Computed values

Formula; Case; Theory; Remark; Result
a 5-layer stack of MoSe2 in AbA CaC AbA BcB CaC stacking; sites lettered from the bottom, anions in capitals; rev-vdW-DF2 with spin-orbit coupling; not checked against measurements; "VBM at Γ relative to the vacuum level above -5.287 eV; contribution of layer 1 from the bottom to the valence band maximum 0.00 %; contribution of layer 2 from the bottom to the valence band maximum 5 %; contribution of layer 3 from the bottom to the valence band maximum 25 %; contribution of layer 4 from the bottom to the valence band maximum 49 %; contribution of layer 5 from the bottom to the valence band maximum 20 %"
monolayer of In2S2Se adopting the α-In2Se3 structure, layer sequence Se–In–S–In–S from top to bottom; reversed form, fourfold metal above, in the cell of the polar form with fourfold metal below; DFT-LDA; not checked against measurements; "valence band edge referenced to the upper vacuum level -5.571 eV; E_CBM w.r.t. the vacuum above the top surface -4.180 eV"
antiparallel bilayer GeI2 with AbC AcB stacking; site order: bottom to top, uppercase = anion; optB86b-vdW; not checked against measurements; "valence band edge referenced to the upper vacuum level -5.906 eV; E_CBM w.r.t. the vacuum above the top surface -3.850 eV"
bilayer of GaSe-type GaInSe2 (Se-In-Ga-Se from the bottom) on SnSe2 in AbC AccA stacking; stacking written from the bottom layer up, anion sites capitalized, lattice mismatch fully accommodated by strain; rev-vdW-DF2; not checked against measurements; "valence band edge referenced to the upper vacuum level -5.805 eV; E_CBM w.r.t. the vacuum above the top surface -5.185 eV"
WSe2, 6 layers, AbA CaC AbA BcB CaC AbA stacking; site order: bottom to top, uppercase = anion; optB86b-vdW; not checked against measurements; "valence band edge referenced to the upper vacuum level -5.128 eV; E_CBM w.r.t. the vacuum above the top surface -4.119 eV"
an antiparallel bilayer of CdI2-type ZnBr2 on HfSe2 in AbC BaC stacking; sites lettered from the bottom, anions in capitals, strained to a common lattice; rev-vdW-DF2; not checked against measurements; "valence band edge referenced to the upper vacuum level -5.623 eV; E_CBM w.r.t. the vacuum above the top surface -5.122 eV"
1L GaInTe3 (α-In2Se3 prototype, bottom→top Te-Ga-Te-In-Te); relaxation started from the polar configuration with the tetrahedral metal site below the octahedral one; r2SCAN meta-GGA; not checked against measurements; "valence band edge referenced to the upper vacuum level -5.629 eV; E_CBM w.r.t. the vacuum above the top surface -5.165 eV"
AbC AcB-stacked antiparallel heterobilayer of MgCl2 on PtSe2; stacking written from the bottom layer up, anion sites capitalized, lattice mismatch fully accommodated by strain; DFT-LDA; not checked against measurements; "valence band edge referenced to the upper vacuum level -5.588 eV; E_CBM w.r.t. the vacuum above the top surface -4.244 eV"
bilayer of GaSe-type GaInS2 (S-In-Ga-S from the bottom) on PtSe2 in AbC BccB stacking; stacking written from the bottom layer up, anion sites capitalized, lattice mismatch fully accommodated by strain; DFT-LDA; not checked against measurements; "valence band edge referenced to the upper vacuum level -5.393 eV; E_CBM w.r.t. the vacuum above the top surface -4.236 eV"
an antiparallel bilayer of H-WTe2 in AbA BaB stacking; sites lettered from the bottom, anions in capitals; r2SCAN+rVV10; not checked against measurements; "VB edge position at K relative to E_vac on the upper side -4.836 eV; contribution of layer 1 from the bottom to the valence band maximum 50 %; contribution of layer 2 from the bottom to the valence band maximum 50 %; conduction band minimum at K relative to the top vacuum level -3.710 eV; CBM weight on layer 1 from the bottom 50 %; CBM weight on layer 2 from the bottom 50 %"
a bilayer of α-In2Se3-type Ga2Te3 (fourfold side down) in AbBcA CbBaC stacking; sites lettered from the bottom, anions in capitals; optB86b-vdW; "not checked against measurements; rough, as the gap is nearly or fully closed; a layer's own planes slip at some shifts, so it may keep its form only by symmetry"; "valence band edge referenced to the upper vacuum level -5.232 eV; E_CBM w.r.t. the vacuum above the top surface -5.274 eV"
bilayer WSSe with the S–S interface (Se–W–S/S–W–Se) and AbA BcB stacking; compressive normal stress of 8 GPa across the layers, letters run bottom to top, capital letters denote anions; optB86b-vdW; not checked against measurements; "valence band edge referenced to the upper vacuum level -4.339 eV; E_CBM w.r.t. the vacuum above the top surface -3.711 eV"